Crystal; Symmetry; System; Functional; Remark; Result
Zn2CaSi2; Imm2; (100) slab, d_slab = 4.1 Å; PBE; -; surface energy 0.82 J/m2
WMn; Cmm2; (010) surface, 8.5 Å film; r²SCAN; doubtful; work function 4.81 eV
D019 Fe3Ge; -; (0001) slab, d_slab = 8.3 Å; PBEsol; -; net moment 1.59 μB/atom
ordered GaP0.4As0.4Sb0.2; R3m; (11-20) slab, d_slab = 8.1 Å; PBE; -; theoretical band gap 1.00 eV